First-principles data

r2SCAN+rVV10 gives the reaction HfCp(NMe2)3 → C11H22HfN3* + H* (by C-H scission; HfCp(NMe2)3 = (cyclopentadienyl)tris(dimethylamido)hafnium) at a full inhibitor layer of trimethylamine (bound by NMe3 → C3H8N* + ½ H2; 3.2 per nm²), less one molecule per cell, on bare Ru(0001) slab (1.57 nm² cell) (remark: not checked against measurements) a transition-state energy (relative to the separated reactants) of -0.55 eV, an activation barrier (from the adsorbed state) of 0.53 eV, a shift of the transition-state energy by the inhibitor (inhibited less uninhibited surface, each at its best site) of 2.51 eV and a reaction energy (from the separated reactants to the adsorbed products) of -1.24 eV.

PBEsol + Boltzmann transport with electron-phonon scattering gives L12 Pd<sub>3</sub>Ti (remark: the same calculation in r2SCAN missed its lab check on Hall coefficients for a constant mean free path) an ordinary weak-field Hall coefficient at 295 K (negative if electron-like) of 16.3 ×10⁻¹⁰ m³/C and a phonon-limited Hall mobility at 295 K of 140 cm²/(V s).

GGA-PBEsol gives half-Heusler NiMgSb (remark: not checked against measurements) a product ρλ of resistivity and mean free path (constant mean free path) of 10.3 ×10⁻¹⁶ Ω m².

HSE06-D3(BJ)//r2SCAN+rVV10 gives the etch step (*Ge)(*GeH)(*Si)SiH + HF(g) → (*Ge)(*Si)SiHF + *GeH2 (HF breaking the Si-Ge dimer bond) on Si<sub>0.5</sub>Ge<sub>0.5</sub>(100) 2×1 with a single H bonded to each dimer atom (at a site where one Si atom starts bonded to H at 1.49, Si at 2.36, Ge at 2.40, Ge at 2.45 Å, 1.22 nm² cell) (remark: not checked against measurements; one random arrangement of the alloy) an adsorption energy before reaction (negative if bound) of -0.19 eV and a reaction energy (from the separated reactants to the product) of -1.03 eV.

transition-state theory on optB88-vdW//r2SCAN+rVV10 predicts that the reaction CHO2* + H* → H2 + CO2* at a full inhibitor layer of HCOOH (bound by HCOOH + NH2* → CHO2* + NH3; 4.3 per nm²) on amorphous Si<sub>3</sub>N<sub>4</sub> with surface densities of 4.3 NH<sub>2</sub> and 4.3 NH per nm² (1.16 nm² cell) (remark: r2SCAN+rVV10 missed its lab check on layers' densities and losses; its edge-sharing tetrahedra may be unusually reactive; one patch of a glass that a learned potential made; the slab has a lower form) has a Arrhenius activation energy of the forward reaction (250 °C) of 3.30 eV, a log10 of the rate constant of the forward reaction in s⁻¹ (250 °C) of -18.2 and a log10 of the reverse rate constant in s⁻¹ (250 °C) of 5.8.

r2SCAN+rVV10 gives the etch step (*Si)2SiF2 + HF(g) + HF(g) → (*Si)SiF3 + *SiH + HF(g) (HF breaking the Si-Si back bond, with a second HF as the proton's relay; once the site has reacted with 1 HF) on mono-H-terminated Si(111), one H per top-layer Si (1.15 nm² cell) a length of the new Si-F bond in the product of 1.59 Å and a length of the new Si-H bond in the product of 1.48 Å.

HSE gives calcium- and hafnium-codoped wurtzite AlN, with 4.17% and 4.17% of cation sites occupied, respectively (stress-free, one quasi-random Al44Ca2Hf2N48 cell) (remark: this method missed its lab check) a calculated band gap (counting any defect levels) of 4.8 eV.

ωB97M-V//ωB97X-D3(BJ) predicts that the gas-phase dissociative ionization e⁻ + SiMeBr → SiBr + CH3⁺ + 2 e⁻ (remark: not checked against measurements) has a thermochemical threshold energy at 0 K of 12.90 eV.